Computed values

PtRh3 [Cmmm] was studied in DFT-PBEsol, where its resistivity ρ at 300 K equals 5.9 μΩ cm.

Within DFT-r2SCAN, V4Cu2CN [P-3m1] is found to have a resistivity ρ at 300 K of 56.6 μΩ cm.